Simulation summary

Formula; Symmetry; Case; Theory; Remark; Formation energy E_f [eV]
Hf2ZrSn2S10; Cm, #8; point defect Zr_{Sn}× (site 2 of 2), 30-atom supercell, referenced to the pure elements; SG4; doubtful: it includes the strain energy of another functional's geometry; -3.44
CdGa5Al5O16; Cm; neutral O vacancy (site 1 of 12), 27-atom cell, from the pure elements; LDA; doubtful: it includes the strain energy of another functional's geometry; 4.52
Pb4SSe2Te; R3m, #160; point defect Se_{Te}×, 32-atom supercell, referenced to the pure elements; HSE06; doubtful: it includes the strain energy of another functional's geometry; -0.25
B6N3P2As; P3m1; neutral P-on-B antisite (site 5 of 6), 48-atom cell, from the pure elements; SevenNet-0 (machine-learned potential); -; 2.18
γ-lead tetragermanate; -; point defect H_{i}×, 28-atom supercell, referenced to the pure elements; MACE-MPA-0 (machine-learned potential); -; -0.54
In3Al3P4Sb2; P1; neutral P vacancy (site 2 of 4), 24-atom cell, from the pure elements; AM05; doubtful: it includes the strain energy of another functional's geometry; 2.93
YCu11Zn; P-1, #2; point defect V_{Cu}× (next to 8 Cu and 2 Zn), 26-atom supercell, referenced to the pure elements; r2SCAN+SOC; doubtful: it includes the strain energy of another functional's geometry; 1.05
CuCo3Ni2S8; R3m, #160; point defect Cu_{Ni}× (6-fold site), 28-atom supercell, referenced to the pure elements; PBEsol; -; 1.24
In2Ga5P2As5; Cm, #8; point defect In_{As}× (site 1 of 5), 42-atom supercell, referenced to the pure elements; PBEsol; -; 2.51
Ag3InTiSe4; P-43m, #215; point defect Ag_{Ti}×, 36-atom supercell, referenced to the pure elements; r2SCAN; -; 4.56
Mg4LaZn8; C2/m, #12; point defect V_{Zn}× (site 2 of 4), 26-atom supercell, referenced to the pure elements; r2SCAN+SOC; doubtful: it includes the strain energy of another functional's geometry; 1.15
MgCd4HgS6; Cm, #8; point defect V_{S}× (site 2 of 6), 36-atom supercell, referenced to the pure elements; PET-MAD-S 1.6+D3(BJ) (machine-learned potential); -; 3.30
AuHS; Aem2, #39; point defect V_{Au}×, 48-atom supercell, referenced to the pure elements; PBEsol; doubtful: it includes the strain energy of another functional's geometry; 0.72
Pb3Sn3SSe5; P3m1, #156; point defect V_{Sn}× (site 2 of 3), 36-atom supercell, referenced to the pure elements; r2SCAN+SOC; doubtful: it includes the strain energy of another functional's geometry; 0.90
Zr3Mo3N4; R32, #155; point defect V_{N}× (site 2 of 2), 40-atom supercell, referenced to the pure elements; PBEsol; -; 2.86
Hf2NbTi2C5; R-3m, #166; point defect V_{Ti}×, 40-atom supercell, referenced to the pure elements; HSE06; doubtful: it includes the strain energy of another functional's geometry; 9.12